Calculations on a neutral Pt vacancy (next to 1 Pt and 7 Sn) in rhombohedral Sn₄Pt₃ (R3̄m, #166) (in the tin-rich limit, using a cell of 28 atoms) with DFT (PBEsol) yield a formation energy of 0.50 eV.
Calculations on a neutral Ga vacancy (site 3 of 4) in orthorhombic ordered In₀.₁₂₅Ga₀.₈₇₅P (Amm2, #38) (32-site supercell, all Δμ = 0 relative to the elemental phases) with DFT-LDA (remark: doubtful: it includes the strain energy of another functional's geometry) yield a formation energy of 4.34 eV.
With MACE-MPA-0+D3(BJ) (machine-learned potential), we obtain for a neutral K vacancy in K2MgSnTe4 (I-42m) (32-atom cell, from the pure elements) a formation energy of 2.63 eV.
Calculations on neutral antisite Ga on the Sc sublattice (17-fold site) in monoclinic Ga₅Cu₆Sc₃ (C2/m, #12) (28-site supercell, all Δμ = 0 relative to the elemental phases) with r2SCAN meta-GGA yield a formation energy of 2.64 eV.
Calculations on a neutral Ni vacancy (site 1 of 2) in PtNi6Sn (P-6m2) (24-atom cell, from the pure elements) with DFT (PBEsol) yield a formation energy of 1.14 eV.
Calculations on a neutral Rh vacancy (site 2 of 3) in orthorhombic Rh₅Mo₃ (Amm2, #38) (in the rhodium-rich limit, using a cell of 32 atoms) with DFT (PBEsol) yield a formation energy of 2.96 eV.
With SevenNet-l3i5 (machine-learned potential), we obtain for a neutral O vacancy in trigonal ScAcTeO₆ (P312, #149) (27-site supercell, all Δμ = 0 relative to the elemental phases) a formation energy of 3.13 eV.
Calculations on a neutral Au vacancy (10-fold site) in tetragonal CuAu₆ (P4/mmm, #123) (in the copper-rich limit, using a cell of 28 atoms) with HSE06 hybrid DFT (remark: doubtful: it includes the strain energy of another functional's geometry) yield a formation energy of 0.97 eV.
Calculations on a neutral Fe vacancy in tetragonal Rh₄FeMg₂Ge (P4/mmm, #123) (32-site supercell, all Δμ = 0 relative to the elemental phases) with DFT (PBEsol) yield a formation energy of 2.25 eV.
Calculations on a neutral Pd-on-Au antisite in Pd7Au2 (P-31m) (27-atom cell, Au-rich) with MACE-MPA-0 (machine-learned potential) yield a formation energy of 0.18 eV.
Calculations on a neutral Ra vacancy in Ra2ZnBi2 (C2/c) (30-atom cell, from the pure elements) with DFT (PBEsol) yield a formation energy of 3.15 eV.
With r2SCAN meta-GGA, we obtain for neutral antisite Bi on the Sb sublattice in tetragonal In₂SbBi (P4̄m2, #115) (32-site supercell, all Δμ = 0 relative to the elemental phases) a formation energy of 0.32 eV.
With HSE06 hybrid DFT, we obtain for a neutral Pt vacancy in monoclinic PtTiS₂Se₂ (Pm, #6) (24-site supercell, all Δμ = 0 relative to the elemental phases) (remark: doubtful: it includes the strain energy of another functional's geometry) a formation energy of 2.76 eV.
Calculations on neutral interstitial P in monoclinic Al₄Ga₂P₃Sb₃ (Pm, #6) (48-site supercell, all Δμ = 0 relative to the elemental phases) with DFT (PBEsol) yield a formation energy of 1.96 eV.
Calculations on a neutral Pb vacancy (next to 2 S and 4 Te) in triclinic Pb₆STe₅ (P1̄, #2) (24-site supercell, all Δμ = 0 relative to the elemental phases) with PET-MAD-S 1.6 (machine-learned potential) yield a formation energy of 1.20 eV.
With HSE06 hybrid DFT, we obtain for a neutral He interstitial in LaBSiO5 (P31) (24-atom cell, from the pure elements) a formation energy of 1.01 eV.
With r2SCAN+SOC, we obtain for neutral antisite Zn on the Hg sublattice (next to 3 Se and 1 Te) in trigonal Zn₄Hg₂SeTe₅ (P3m1, #156) (48-site supercell, all Δμ = 0 relative to the elemental phases) (remark: doubtful: it includes the strain energy of another functional's geometry) a formation energy of -0.77 eV.
With MACE-MPA-0 (machine-learned potential), we obtain for neutral antisite Sc on the Ti sublattice in monoclinic TaTi₂Sc₃N₆ (C2/m, #12) (36-site supercell, all Δμ = 0 relative to the elemental phases) a formation energy of -0.49 eV.
With DFT (PBEsol), we obtain for a neutral Hf vacancy in cubic Ru₇Hf₄Si₆ (Im3̄m, #229) (34-site supercell, all Δμ = 0 relative to the elemental phases) a formation energy of 4.56 eV.
Calculations on a neutral W vacancy (site 1 of 3) in TaNbW6 (Cmmm) (32-atom cell, from the pure elements) with r2SCAN+rVV10+SOC (remark: doubtful: it includes the strain energy of another functional's geometry) yield a formation energy of 3.99 eV.
Calculations on a neutral In vacancy (site 2 of 2) in rhombohedral In₂YKCl₆ (R3, #146) (30-site supercell, all Δμ = 0 relative to the elemental phases) with DFT (PBEsol) yield a formation energy of 0.97 eV.
With r2SCAN meta-GGA, we obtain for neutral interstitial Te in orthorhombic PbSr₃Te₄ (Pmmm, #47) (32-site supercell, all Δμ = 0 relative to the elemental phases) a formation energy of 2.21 eV.
Calculations on a neutral He interstitial in Sc4ZrO (P-1) (36-atom cell, from the pure elements) with HSE06 hybrid DFT (remark: doubtful: it includes the strain energy of another functional's geometry) yield a formation energy of 2.09 eV.
Calculations on a neutral Sn vacancy in monoclinic SnAg₂SbTe₄ (P2/m, #10) (32-site supercell, all Δμ = 0 relative to the elemental phases) with DFT (PBEsol) yield a formation energy of 1.29 eV.
With vdW-DF2, we obtain for neutral antisite Ir on the Pd sublattice in trigonal PdRhIr (P3̄m1, #164) (54-site supercell, all Δμ = 0 relative to the elemental phases) (remark: doubtful: it includes the strain energy of another functional's geometry) a formation energy of 0.23 eV.
With DFT (PBEsol), we obtain for neutral antisite Al on the Ga sublattice (5-fold site) in tetragonal Al₄Ga₃AuBa₂ (P4̄m2, #115) (30-site supercell, all Δμ = 0 relative to the elemental phases) a formation energy of 0.44 eV.
Calculations on a neutral Se vacancy (site 1 of 3) in Mo3VSe3Te5 (P3m1) (36-atom cell, from the pure elements) with rVV10 (remark: doubtful: a reported test of magnetic order or of stability may not show what is said of it) yield a formation energy of 1.33 eV.
Calculations on a neutral S vacancy (site 5 of 5) in monoclinic Zn₇MgS₅Se₃ (Cm, #8) (32-site supercell, all Δμ = 0 relative to the elemental phases) with DFT (PBEsol) yield a formation energy of 3.66 eV.
Calculations on a neutral S interstitial in Hf2ZrNbS8 (Pm) (24-atom cell, from the pure elements) with DFT-LDA (remark: doubtful: it includes the strain energy of another functional's geometry) yield a formation energy of 0.52 eV.
With AM05, we obtain for a neutral Ni vacancy in HfNi4Si2 (P42/mnm) (28-atom cell, from the pure elements) (remark: doubtful: it includes the strain energy of another functional's geometry) a formation energy of 2.24 eV.
Calculations on neutral interstitial C in hexagonal Zr₄C₃Si (P6₃/mmc, #194) (64-site supercell, all Δμ = 0 relative to the elemental phases) with HSE06 hybrid DFT (remark: doubtful: it includes the strain energy of another functional's geometry) yield a formation energy of 1.14 eV.
Calculations on a neutral S vacancy in Nb2SSe3 (P-6m2) (36-atom cell, from the pure elements) with HSE06+D3(BJ) (remark: doubtful: it includes the strain energy of another functional's geometry) yield a formation energy of 2.47 eV.